r2SCAN molecular dynamics gives the recoil ejection of F from the surface of initially bare MgO(100), then modified (O replaced by 2 F: 5.7 per nm²) (kick along the outward normal to the F atom, which has 3 F-Mg bonds to the surface and is outermost, 1.41 nm² cell at 0 K, one trajectory after a recoil of 10.26 eV) (remark: the fragment may still share charge with the slab where its flight was stopped) a force pulling the F back (at 5.31 fs) of 1.18 eV/Å, a force pulling the F back (at 10.78 fs) of 2.22 eV/Å, a force pulling the F back (at 15.6 fs) of 2.53 eV/Å, a force pulling the F back (at 21.82 fs) of 2.54 eV/Å, a force pulling the F back (at 28.63 fs) of 2.15 eV/Å and a force pulling the F back (at 34.81 fs) of 1.86 eV/Å. r2SCAN molecular dynamics predicts that the recoil ejection of F from the surface of initially clean α-Al2O3(0001) after substitution of O by 2 F (2.9 nm⁻²) (kick along the outward normal to the F atom, which has 2 F-Al bonds to the surface and lies 0.32 Å below the highest atom, 1.37 nm² cell at 0 K, one trajectory after a recoil of 10.07 eV) (remark: the fragment may still share charge with the slab where its flight was stopped) has a force pulling the F back (at 5.44 fs) of 3.67 eV/Å, a force pulling the F back (at 11.45 fs) of 3.64 eV/Å, a force pulling the F back (at 17.13 fs) of 2.91 eV/Å, a force pulling the F back (at 24.88 fs) of 2.05 eV/Å, a force pulling the F back (at 33.71 fs) of 1.36 eV/Å and a force pulling the F back (at 41.86 fs) of 0.95 eV/Å.